When TlLaF₄ in I4₁/amd is calculated with hybrid DFT (HSE06), the computed minimum vertical gap between the valence and conduction bands is 5.72 eV. We ran hybrid DFT (HSE06) on TlSeO₄ in R32 and found that its V/N is 17.2 Å^3/atom. We ran DFT (r2SCAN) on VNiSi in Pnma and found that its crystal density is 6.26 g/cm^3, its decomposition energy ΔE_d (compound minus competing phases) is -51 meV/atom, its cohesive energy E_c is 5.28 eV atom⁻¹ and its total DOS at the Fermi energy is 0.24 per eV per atom. When HgSi₂F₆ in P2₁/c is calculated with r2SCAN+D4, the lattice energy E_latt excluding the dispersion term is 59.9 kJ/mol. We ran DFT (PBE) on Mg₂PtCuIn₂ in C2 and found that its V/N is 19.4 Å^3/atom. We ran hybrid DFT (HSE06) on perovskite KNiF3 in Pm-3m and found that its computed minimum vertical gap between the valence and conduction bands is 6.21 eV. Measurements on it find a band gap of 6.2 eV (cubic perovskite, approximate value). We ran DFT (r2SCAN) on CaMn₂Al₂ in Immm and found that its crystal density is 3.47 g/cm^3, its cohesive energy E_c is 3.27 eV atom⁻¹ and its total DOS at the Fermi energy is 0.491 per eV per atom. We ran DFT (r2SCAN) on Mg2Pd3AgCd2 in P4/mmm and found that its ΔH_f is -0.49 eV atom⁻¹. We ran r2SCAN+U on FeTiO₃ in Immm and found that its ΔH_f is -2.47 eV atom⁻¹. Measurements on FeTiO3 (ilmenite, R-3) find a formation enthalpy of -1231.9 kJ/mol (298 K, internally consistent dataset, optimised value). We ran DFT (r2SCAN) on CmB₆ in Pm-3m and found that its computed energy band gap is 0.00 eV. We ran r2SCAN+rVV10 on RbBiO₃ in Cmmm and found that its magnetization M is 0.00 Bohr magnetons per atom. When Sc₇U₂S₁₀ in Pm is calculated with DFT (r2SCAN), the maximum local moment m_max is 2.33 μB, the volume magnetization μ_0M is 0.00 T, the magnitude of the spin polarisation of the Fermi-level density of states is 0.0 % and the energetic preference for ferromagnetism over the lowest-lying alternative ordering is -15 meV per magnetic atom.